{"compound": "O5PdRaSr2", "space_group": "Immm, no. 71", "system": "uniaxial [010] strain of +0.8%", "method": "DFT-r2SCAN", "D(E) averaged from about 0.2 eV below to about 0.2 eV above EF [states/eV per atom]": 0.222, "E(ε) − E(0) [meV/atom]": 0.489, "uniaxial normal stress (compression negative) [GPa]": 1.380}
{"compound": "C22H24S2", "space_group": "P-1", "method": "DFT (LDA)", "remark": "doubtful", "directionally averaged hole effective mass (harmonic mean) [m_0]": 4.359}
{"compound": "Sn4CdS4Te", "space_group": "I4/m", "method": "SevenNet-l3i5 (machine-learned potential)", "lowest ω_opt(Γ) (< 0 if imaginary) [cm-1]": -87.48}
{"compound": "Co2Ga2Se5", "space_group": "P-3m1, no. 164", "method": "rVV10+SOC", "D(E) averaged from about 0.2 eV below to about 0.2 eV above EF [states/eV per atom]": 0.256, "max. atomic spin moment ms [Bohr magnetons]": 1.025, "magnitude of the largest atomic orbital magnetic moment [Bohr magnetons]": 0.072}